First-principles data

| Formula | Symmetry | Functional | 450 nm reflectance [%] | 550 nm reflectance [%] | 633 nm reflectance [%] | 650 nm reflectance [%] |
|---|---|---|---|---|---|---|
| LaRh3SnB | Cmcm, No. 63 | DFT (r2SCAN) | 47 | 49 | 51 | 50 |
| MnRh3Al2 | P4/mmm, No. 123 | DFT (r2SCAN) | 46 | 53 | 56 | 56 |
| La2ScAu3Ga4 | P-4m2, No. 115 | DFT (r2SCAN) | 53 | 53 | 55 | 55 |
| Sm3Ir2Si2 | Cmcm, No. 63 | DFT (r2SCAN) | 45 | 48 | 48 | 49 |
| WMo4 | C2/m | DFT (r2SCAN) | 60 | 58 | 59 | 58 |
| RhZn6 | Fm-3m, No. 225 | DFT (r2SCAN) | 51 | 41 | 58 | 56 |
| Sc3Co | Pnma, No. 62 | DFT (r2SCAN) | 56 | 53 | 55 | 55 |
| Hf2NbZn | P4/mmm, No. 123 | DFT (r2SCAN) | 57 | 56 | 56 | 57 |
| Sc4Ru2Sn5 | P2/m, No. 10 | DFT (r2SCAN) | 54 | 55 | 58 | 58 |
| SrGa | Cmcm, No. 63 | DFT (r2SCAN) | 41 | 44 | 42 | 43 |
| ScZrIr2Ga4 | Amm2 | DFT (r2SCAN) | 48 | 48 | 56 | 57 |
| YZn8 | I4/mmm, No. 139 | DFT (r2SCAN) | 72 | 71 | 76 | 76 |
| Mg2PtGa6 | C2/m, No. 12 | DFT (r2SCAN) | 66 | 71 | 70 | 70 |
| SrCaLa2Co | P4/mmm, No. 123 | DFT (r2SCAN) | 52 | 57 | 56 | 56 |
| Ti2Ni2Pd | P4/mbm, No. 127 | DFT (r2SCAN) | 56 | 51 | 49 | 48 |
| LaIn2Bi2 | Cmcm, No. 63 | r²SCAN+rVV10 | 66 | 68 | 69 | 71 |
| La2Cu4Ga3Sn | P-4m2, No. 115 | DFT (r2SCAN) | 48 | 54 | 54 | 55 |
| Al2SiO | I-42d, No. 122 | DFT (r2SCAN) | 49 | 48 | 48 | 47 |
| Ta3W | Immm, No. 71 | DFT (r2SCAN) | 49 | 48 | 49 | 50 |
| SrNbV2O8 | P-3m1, No. 164 | r²SCAN+U | 13 | 11 | 9 | 8 |
| BaCaLa2Ni | P4/mmm, No. 123 | DFT (r2SCAN) | 58 | 54 | 60 | 59 |
| ScPdAg | Cmcm | DFT (r2SCAN) | 45 | 46 | 44 | 43 |
| MnAgZn2 | P4/mmm, No. 123 | DFT (r2SCAN) | 57 | 56 | 68 | 71 |
| Mg2ZrIr2 | Cmmm | DFT (r2SCAN) | 47 | 62 | 62 | 62 |
| Y2Ir12Si7 | P-3, No. 147 | DFT (r2SCAN) | 49 | 52 | 54 | 55 |
| Ti3MoC4 | R-3m, No. 166 | DFT (r2SCAN) | 47 | 43 | 43 | 43 |
| Er4PdGa12 | Im-3m, No. 229 | DFT (r2SCAN) | 65 | 61 | 63 | 63 |
| Ca2NiZn2 | C2/m | DFT (r2SCAN) | 62 | 61 | 62 | 62 |
| SrRh3Cu2 | P6/mmm, No. 191 | DFT (r2SCAN) | 60 | 67 | 69 | 69 |
| YAg2Al2 | P4/nmm, No. 129 | DFT (r2SCAN) | 44 | 42 | 57 | 60 |
| Nb2CuP | P21/m | DFT (r2SCAN) | 50 | 51 | 53 | 54 |
| Hf6MnRu5 | Immm, No. 71 | DFT (r2SCAN) | 50 | 53 | 53 | 52 |